Computed values

* (100)-oriented IrLaGeN surface (space group P4/nmm), slab thickness = 8.1 Å: DFT (PBEsol) electronic density of states near the Fermi level (within about 0.2 eV) 0.304 states/eV per atom
* Ta4Al2CN (space group P-3m1), (11-20) surface, 6.0 Å film: DFT (PBEsol) electronic density of states near the Fermi level (within about 0.2 eV) 0.654 states/eV per atom
* AuSrAs (space group P6̄m2): MS-B86bl electronic density of states near the Fermi level (within about 0.2 eV) 0.231 states/eV per atom, average band velocity magnitude at E_F 3.735 10⁵ m/s
* (110)-oriented ordered LaAs₀.₅Sb₀.₅ surface (space group P4/mmm), slab thickness = 18.9 Å: r2SCAN+D3(BJ)-ATM electronic density of states near the Fermi level (within about 0.2 eV) 0.056 states/eV per atom